Simulation summary

Tl2O3 in Ia-3 was studied in r2SCAN, where its shortest Tl–O bond length equals 2.23 Å. BaCa5Te6 in C2/m was studied in r2SCAN+rVV10, where its mh* along [101] equals 0.59 m0, its b-axis hole mass mh,b equals 0.63 m0 and its mh* along [10−1] equals 0.65 m0. Within r2SCAN+rVV10, Ag5Br8 in C2/m is found to have a shortest Ag–Br bond length of 2.63 Å. Within r2SCAN+rVV10, Pb2CdS3 in Imm2 is found to have an effective electron mass in the b direction of 0.14 m0, an electron m* (∥ c) of 0.33 m0 and an electron effective mass me* along the a direction of 0.33 m0.